First-principles data

formula	symmetry	case	theory	remark	result
Mn4Ru8SbAs3	Pm-3m, cubic	uniaxial [001] strain of -1.5%	BEEF-vdW	-	magnetic moment per atom 1.00 μB/atom
La2Zn5Ga3	P-4m2, tetragonal	-	PBEsol	without LO-TO splitting	top zone-centre optical mode 224 1/cm
Hf4ZrN4	I4/m, tetragonal	-0.5% (001) biaxial strain	r2SCAN+SOC	doubtful: the average over energy may be far from the value at the Fermi level itself, and can even change the other way	DOS near EF (about ±0.2 eV) 0.423 states/eV per atom
cubic CaSiO3 perovskite	-	at a pressure of 3 GPa	LDA	-	computed electronic band gap 4.63 eV